Calculated properties

Calculations on Al-O bond breaking by OH⁻(aq) in Al2O3 modeled as an AlCl2(H2O)-OAl(OH)2(H2O) cluster (extra explicit H2O: 3, etchant: 1 mol/L, reaction type: hydrolysis) with r²SCAN-D4/SMD//B3LYP-D4 (remark: this method missed its lab check; the change with temperature is unreliable; the metal has fewer neighbors than in many solids, so may react far more easily than its film; the metal may hold too few waters; ωB97M-V's barriers on metals are below measured ones; forms with a further bridge, which can be much lower, were left out) yield a log10 k (Eyring, per bond, k in s⁻¹, 80 °C, 1 M etchant) of 9.4.

Calculations on substitutional Mg on the Nb site in amorphous Ni60Nb40 (mean value over the sites sampled) with r2SCAN (remark: not checked against measurements; a learned potential made the glass; only 2 sites gave a value; sites were chosen for an easy hop of the host's atom) yield an E_bind to an adjacent Nb vacancy (> 0 for attraction) of 0.00 eV and a hopping barrier to a neighbouring vacant Nb site of 0.32 eV.

Calculations on an adsorbed Ni monomer on compressively strained Cu(100) (3%, biaxial) with transition-state theory on PBEsol with r²SCAN+rVV10's prefactor (remark: not checked against measurements) yield a per-path rate constant for hopping in the lowest-barrier direction at 25 °C of 0.48 s⁻¹, a per-path rate constant for hopping in the lowest-barrier direction at 100 °C of 180 s⁻¹, a per-path rate constant for hopping in the lowest-barrier direction at 250 °C of 160000 s⁻¹ and a per-path rate constant for hopping in the lowest-barrier direction at 400 °C of 6.9e+06 s⁻¹.

Calculations on Na on C's site in C in Fd-3m (charge -1, spin 1, about C2v symmetry, nucleus: C with 4 C at 1.54 to 1.56 Å, 2.56 Å from the atom with the most spin, mean of 2 alike) with HSE06 yield a principal ¹³C hyperfine coupling constant of smallest magnitude of 5.45 MHz, a middle principal component of the carbon-13 HFC tensor (ordered by magnitude) of 7.12 MHz, a largest-magnitude principal value of the ¹³C hyperfine tensor of 7.62 MHz and a core spin-polarisation contribution to the ¹³C Fermi contact term of -1.11 MHz.

With HSE06 ΔSCF on r²SCAN+rVV10 geometries, we obtain for an O atom (in C13H17HfO; bonded to C and Hf) of reacted Hf(MeCp)2Me(OMe) (split into C13H17ClHfO (with Cl from the slab, with no bond to the surface) and CH3 (on Si)) on dimerized Si(100) (2×1) with a monolayer of Cl, one on each dimer atom (θ = 0.42 nm⁻²) (remark: not checked against measurements; other products may be lower) a core-level O 1s binding-energy shift (relative to O bonded to C and Hf in gaseous Hf(MeCp)2Me(OMe)) of -0.42 eV.

Calculations on a bilayer of boron phosphide on MoSSe (S-Mo-Se from the bottom) sliding from AbA Bc to AbA Ca stacking (anion positions in capital letters, lowest plane first, strained to remove the lattice mismatch) with r²SCAN+rVV10 (remark: not checked against measurements; only one of the two stackings is stable, so it can't switch) yield a change in the vacuum-to-vacuum electric potential difference, top minus bottom of -0.4 mV and a half the magnitude of the change in 2D out-of-plane polarization on switching of 0.002 pC/m.

Calculations on MgZnO2 (Pmc21) with Sb on 3.12% of the Zn sites (6.6×10²⁰ cm⁻³) (ordered alloy, periodic array of neutral dopants, at the undoped r2SCAN lattice, site symmetry m, no spin-orbit coupling) with TASK on r²SCAN geometries (remark: the same calculation in HSE06 missed its lab check; another form is close in energy, and other methods may prefer it) yield a calculated change in E_g on adding as many electrons to the undoped host in jellium of -0.048 eV, an increase in the optical gap ΔE_g,opt (undoped host, equal electron density in jellium) of 0.652 eV, an optical effective mass for the same electron doping modelled by a uniform neutralising background instead of dopants of 0.456 m_e and a bare plasma energy of the jellium-doped host at the same electron density of 1.41 eV.

With BEEF-vdW on rev-vdW-DF2 geometries, we obtain for an ordered monolayer of the amine C6H7N (R-NH2 → RNH2*, R = phenyl) on clean platinum (111) surface (surface density 5 molecules per nm², 2 in each cell) (remark: not checked against measurements; not every molecule is bonded to the surface) a reaction energy per molecule relative to the uncoated surface and gas-phase molecules (negative = favorable) of -0.53 eV.

With r2SCAN, we obtain for a Ga atom (neighbours O at 1.87, 1.87 and 1.91 Å; H at 1.51 Å; nearest metal In at 2.96 Å; 1.51 Å from the defect) at an O vacancy with one H 4.0 Å away (charge -1; as H on metal; the missing O was bonded to 2 In and 1 Ga; the metals nearest to the vacant site are Zn at 1.7 Å, In at 2.0 Å, In at 2.5 Å, Zn at 3.0 Å and Ga at 3.5 Å) in amorphous InGaZnO4 (cooled at 270 K/ps) (remark: not checked against measurements; a learned potential made the glass; it may ionize in a larger cell; metals trap two of the electrons, and in HSE06 such forms are almost never as stable as charge +1; without the cell's charged background, about 0.2 eV higher per unit of positive charge; with the core hole its sign may differ) an initial-state Ga 1s core-level binding energy shift relative to the Ga average in the defect-free film of 0.01 eV and an initial-state chemical shift of the Ga 1s XPS binding energy from the same atom's defect-free value of -0.36 eV.

Calculations on an additional B atom in a-TaN (single cell, highest saddle of the easiest percolating path, neighbours N 1.39, Ta 2.13, Ta 2.33, Ta 2.36 Å, no ZPE) with PBEsol on rescaled r²SCAN geometries (remark: not checked against measurements; the glass itself settled at a site, which makes this unsure; a most stable site has a host atom moved to another place, and a lower one may have been missed; for H in metallic glasses such barriers are mostly above the measured ones; a learned potential made the glass) yield an activation energy for diffusion of 2.91 eV.

With PBEsol on HSE06 geometries, we obtain for the Sn_{Si}-P_{Si} associate in alpha-quartz SiO2 (charge state 0, total spin 1/2, approximate point group C1) a total net spin on oxygen atoms of 0.54 electrons, a total net spin on phosphorus atoms of 0.01 electrons, a total net spin on silicon atoms of 0.02 electrons and a total net spin on tin atoms of 0.44 electrons.

Calculations on an ordered monolayer of the phosphonic acid C12H27O3P (R-PO(OH)2 → RPO3* + H2, R = dodecyl) on clean nickel (111) surface (surface density 3.85 molecules per nm², 1 in each cell) with optB88-vdW on rev-vdW-DF2 geometries (remark: not checked against measurements; noisy by about 0.05 eV) yield a work function of the surface without the monolayer of 5.39 eV.

With HISS, we obtain for a Si dangling bond (backed by three Si, a centre of the Pb family) near the interface of SiO2 on Si0.75Ge0.25(110) strained to the silicon lattice (0.9 Å into the Si0.75Ge0.25 from interface 1, total charge +1, reaction: Si-H → bare Si + H in a nearby bond) (remark: one path at one site in one model; the same calculation in HSE06 missed its lab check) an energy of the transition state relative to the final state of 0.89 eV.

Calculations on the elementary step Al(N(CH3)2)3* + RuCl4* → Al(N(CH3)2)3Cl* + RuCl3* on RuAl(110) with mixed Al/Ru termination with rev-vdW-DF2 (remark: this method puts whole depositions too far uphill) yield a ΔE_rxn (species adsorbed separately) of 0.63 eV.

With RPBE//r²SCAN+rVV10, we obtain for the reaction O-H* + SiH2(NHtBu)2 → O-SiH2(NHtBu)* + tBuNH2 (first ligand exchange) on hydroxylated m-HfO2(-111) (2.3 terminal OH nm⁻², 2.3 bridging OH nm⁻²) (lateral cell size 1.31 nm²) (remark: not checked against measurements; a more strongly bound state lies off this path; the gas binds more strongly elsewhere, from where a barrier would be higher) an E(pre-reaction complex) − E(surface) − E(gas-phase reactant) of 0.33 eV.

With HSE06 on r²SCAN geometries, we obtain for an O atom (bonded to 3 Ga; 2.84 Å from the defect) at an O vacancy (charge 0; the missing O was bonded to 2 Ga and 1 Zn; nearest metals Ga at 1.5 Å, Ga at 1.6 Å, Zn at 3.3 Å, Ga at 3.3 Å and Ga at 3.5 Å) in a-Ga-Zn-O (cation ratio Ga:Zn = 2:1) (remark: such values missed their lab check; a learned potential made the glass) a C_Q (e²qQ/h) of ¹⁷O of 5.02 MHz.

With r²SCAN+rVV10, we obtain for a C atom (in C4H10AlO; bonded to 3 H and Al) of the adsorbed product of the step AlMe2(OiPr) → AlMe(OiPr)* + Me* on pristine β-Si3N4(0001) (θ = 0.67 nm⁻²) (remark: the surface is metastable, as it has a lower form; the product may have lower forms) an internuclear distance of the carbon-hydrogen bond of 1.09 angstrom, an internuclear distance of the carbon-aluminum bond of 1.94 angstrom and a height h above the top non-H atom of the adsorbate-free slab of 2.1 angstrom.

Calculations on Pd_{Sb} in rhombohedral Sb2Te3 in R-3m, rhombohedral with HSE06 (remark: a charge may not be stable; a lower state may be missing; a further charge may be stable; this method missed its lab check) yield a lowest value of q among the stable charge states of -3 e.

Calculations on an In atom (neighbours O at 2.13, 2.16, 2.18, 2.23 and 2.26 Å; H at 1.96 Å; nearest metal Zn at 3.08 Å; 1.96 Å from the defect) at an O vacancy holding two H (charge 0; as two H on metals; the missing O was bonded to 3 In and 1 Zn; nearest metals In at 2.0 Å, In at 2.1 Å, Zn at 2.5 Å, In at 2.6 Å and Zn at 3.2 Å) in amorphous multicomponent oxide with In, Ga and Zn cations in a mole ratio of 2:1:3 with HSE06 on r²SCAN geometries (remark: such values missed their lab check, which had only other elements; a learned potential made the glass) yield a C_Q (e²qQ/h) of ¹¹⁵In of 117 MHz and an electric-field-gradient (EFG) asymmetry η of 0.83.

Calculations on Co interstitial in a-Al3O3N (in charge state 0, mean value across supercells) with r²SCAN+rVV10 on r²SCAN geometries (remark: not checked against measurements; a learned potential made the glass; a lower path may be missing; charge or spin leaves the guest in some cells; an electronic state is unsure) yield a migration barrier over 10 Å from the lowest-energy site of 1.99 eV.

Calculations on a free-standing (001) slab of monoclinic (P21/c) Hf0.5Zr0.5O2 with 2 cation layers (alternating Hf/Zr layers, coverage of 2 H2O per 27 Å² surface cell on each side) with one-shot HSE06 on r²SCAN+rVV10 orbitals and geometries (remark: the same calculation in r2SCAN+rVV10 missed its lab check) yield a surface energy per unit area (mean of both faces, relative to the crystal and free H2O at 0 K) of 0.03 J/m2.

Calculations on an ordered monolayer of the carboxylic acid C7H5F9O2 (R-COOH → RCOO* + ½ H2, R = 1H,1H,2H,2H-perfluorohexyl) on clean molybdenum (110) surface (surface density 2.38 molecules per nm², 1 in each cell) with rev-vdW-DF2 (remark: a carboxylate has bent over, and binds through its carbon too) yield a number of gauche defects in the chains of 0 per cell, an average number of bonds between adsorbate and surface, N_b of 6 per molecule, a mean molecule–substrate oxygen–molybdenum bond distance of 2.17 angstrom and a mean molecule–substrate carbon–molybdenum bond distance of 2.49 angstrom.

Calculations on an O atom (bonded to 1 In and 3 Zn at 1.99 to 2.22 Å) in amorphous In-Ga-Zn oxide (In:Ga:Zn = 4:1:1) (defect-free, quenched sample 5) with HSE06 on r²SCAN geometries (remark: such values missed their lab check; a learned potential made the glass) yield a C_Q (e²qQ/h) of ¹⁷O of -1.90 MHz.

With RPBE//rev-vdW-DF2, we obtain for the reaction Zr(MeCp)* → Zr(cyclo[C(CH3)CHCCHCH])* + H* on Al-terminated D023-ZrAl3(110) (remark: this method puts whole depositions too far uphill) a ΔE_rxn (species adsorbed separately) of 0.71 eV.

Calculations on the Ti_{Hf}-B_{Si} associate in hafnon (HfSiO4) (charge -1, C2v symmetry, local vibrational mode: the 2nd highest of 4, in a phonon gap) with r2SCAN yield a fraction of the mode's kinetic energy on an O atom 1.48 Å from the defect's B (smaller fraction of 2 such atoms) of 0.02 and a vibration angle of the defect's B atom with respect to the c-axis of 1 deg.

Calculations on one Cl2 molecule in a-SiO2 (1 OH per 6 Si, Si36O75H6 supercell) (at one cell's bottleneck, in a ring of 10 Si and 10 O atoms, centred 1.65 Å from the nearest atom of the undisturbed glass, closest contact Cl to H 2.58 Å) with rev-vdW-DF2 on r²SCAN+rVV10 geometries (remark: not checked against measurements; the glass is a bond-switching model) yield an energy barrier for permeation from the gas phase to the highest saddle point on the most favourable path through the glass of 1.35 eV and a migration barrier from the lowest-energy site to the highest saddle point on the most favorable path through the glass of 1.90 eV.

Calculations on fluorine ingress at the (110) face of rhodium (F at 1.6 at./nm², from its strongest binding site on the surface to its strongest within 2.15 Å below it) with RPBE + harmonic transition-state theory on rescaled rev-vdW-DF2 geometries and vibrations (remark: not checked against measurements; the saddle leads to a state with a displaced host atom) yield a log10 of the rate coefficient in 1/s at 200 °C of -36.3, a log10 of the rate coefficient in 1/s at 300 °C of -27.8 and a log10 of the rate coefficient in 1/s at 400 °C of -21.9.

With r²SCAN+rVV10//rev-vdW-DF2, we obtain for the surface step Si2H6* + Cl* → SiH3SiH2* + HCl* on the Si-terminated NiSi2(111) surface carrying 8.7 preadsorbed Cl per nm² (lateral cell area: 1.15 nm²) (remark: the same calculation in rev-vdW-DF2 missed its lab check on clean surfaces' barriers; the surface itself rearranges; the layer rearranges into a higher form than its reference, and a lower one may exist; the barrier may be too high, as the path starts above the reactants' lowest state; a lower path, on which other bonds change too, may exist) an E_a relative to separately adsorbed reactants of 2.91 eV and an activation energy of the reverse reaction from the separately adsorbed products of 2.31 eV.

With B3LYP-D4/C-PCM with no outer waters, we obtain for [Mn(SO4)(OH)(H2O)4]- (solvent: water) (distorted octahedral, sextet, ligand bound by 1 sulfuryl O; ligand, in any protonation state: sulfate) a harmonic frequency of the highest-energy normal mode of 3833 cm^-1.

With PBEsol ΔSCF on r²SCAN geometries, we obtain for a Ta atom (bonded to 6 N at 2.05 to 2.29 Å and 2 Ta at 2.74 to 2.79 Å; 4.2 Å into the electrode from the electrode's outer plane) in a stack of TaN(001)/a-Al2O3/TaN(001) MIM structure (remark: atoms' shifts narrowly missed their lab check; one small model of the interface; the stack has a lower, rebuilt form) a Ta 4f binding energy relative to gas-phase TaF5 (solid referenced to the Fermi level, gas to the vacuum level) of -11.78 eV, a shift in Ta 4f binding energy from its average over the electrode's interior tantalum atoms of -0.44 eV, a Ta 4f BE shift due to initial-state effects, relative to the average BE inside the electrode of -0.53 eV and a final-state relaxation contribution to the Ta 4f binding-energy shift with respect to the average line inside the electrode of 0.09 eV.

With r²SCAN+rVV10, we obtain for a Si atom (bonded to 2 H and 2 I, and to 2 O of the surface) of intact adsorbed SiH2I2 on surface-hydroxylated m-ZrO2(-111) (4.5 OH_br/nm²) (θ = 0.75 nm⁻²) (remark: at best metastable, as a reacted form is lower; a bond of the surface opens) a height h above the top non-H atom of the adsorbate-free slab of 0.8 angstrom.

Calculations on the insertion reaction SiH2Cl2 + GeH2 → GeH3SiHCl2 in the gas phase with transition-state theory with Eckart tunneling on PBE0-D3(BJ)//ωB97X-D3(BJ) (remark: the same calculation in ωB97M-V missed its lab check on rates; a lower saddle may exist; overstated, as the saddle lies below the reactants; may be far slower at low pressure) yield a log₁₀ of the rate coefficient in cm³ molecule⁻¹ s⁻¹ at 100 °C in the high-pressure limit of -9.7, a log₁₀ of the rate coefficient in cm³ molecule⁻¹ s⁻¹ at 200 °C in the high-pressure limit of -10.3, a log₁₀ of the rate coefficient in cm³ molecule⁻¹ s⁻¹ at 300 °C in the high-pressure limit of -10.8 and a log₁₀ of the rate coefficient in cm³ molecule⁻¹ s⁻¹ at 400 °C in the high-pressure limit of -11.1.